Computed values

- triclinic C16H4Br4N4 [#2]: r2SCAN+D3(BJ) (remark: doubtful) electron effective mass 2.80 m₀
- N-Nb2O5, +3% biaxial strain in the (100) plane, other dimensions held: DFT (r2SCAN) electron effective mass 0.74 m₀; vs experimental value: unstrained Nb2O5 (phase not stated): electron mass 3 m_e (density-of-states)
- orthorhombic Al1 Cs1 Hg2 Te4 [#23]: hybrid DFT (HSE06) electron effective mass 0.26 m₀
- rhombohedral Pd2 Si2 Ti1 Zr1 [#160], +2.4% biaxial strain in the (11-20) plane: r2SCAN-L (remark: doubtful) electron effective mass 1.25 m₀
- SnBrI [Pnma], +1% biaxial strain in the (001) plane: DFT-LDA electron effective mass 0.40 m₀
- BaZrPb2O6 [P4mm]: DFT (PBEsol) electron effective mass 0.22 m₀
- triclinic C10H6I2N2O4 [#2]: r2SCAN+D3(BJ) electron effective mass 4.69 m₀
- K2SnI6 [P4/mnc]: DFT (r2SCAN) electron effective mass 0.39 m₀
- triclinic C56H62Sn2 [#2]: rVV10 (remark: doubtful) electron effective mass 1.37 m₀
- Rb3TcO4 [I-42m], -2% uniaxial strain along [100]: hybrid DFT (HSE06) electron effective mass 1.44 m₀
- SrHgF4 [Cmcm]: DFT (PBEsol) electron effective mass 0.49 m₀
- AgAlSe2O8 [C2/m]: DFT (r2SCAN) electron effective mass 0.46 m₀
- monoclinic Cu3 P1 S1 Se3 [#8]: hybrid DFT (HSE06) (remark: doubtful) electron effective mass 0.43 m₀
- orthorhombic As1 Bi1 Ca2 Cd1 [#36]: DFT (r2SCAN) electron effective mass 0.35 m₀
- Mo2VReS8 [Imm2]: rev-vdW-DF2 electron effective mass 0.73 m₀
- triclinic C8H12N4 [#2]: r2SCAN+D3(BJ) electron effective mass 3.69 m₀
- In2Ga3P5 [Cm], +2.4% uniaxial strain along [010]: DFT (r2SCAN) (remark: doubtful) electron effective mass 0.10 m₀
- triclinic Ag1 Bi1 Se4 Si1 [#1]: vdW-DF2 electron effective mass 0.59 m₀
- RbKC2O2 [Cmcm]: hybrid DFT (HSE06) electron effective mass 0.62 m₀
- monoclinic Al1 O8 Ta2 Y1 [#3]: r2SCAN+rVV10 electron effective mass 2.17 m₀
- SnSi2O6 [C222], +2.4% biaxial strain in the (001) plane, other dimensions held: DFT (PBEsol) electron effective mass 0.61 m₀
- monoclinic Hf1 O9 Pb3 Ti2 [#6]: DFT (PBEsol) (remark: doubtful) electron effective mass 1.05 m₀
- tetragonal Ga2 In1 Lu2 N5 [#107]: r2SCAN+rVV10 electron effective mass 0.24 m₀
- YInC3N6 [Cm]: DFT (PBEsol) electron effective mass 1.49 m₀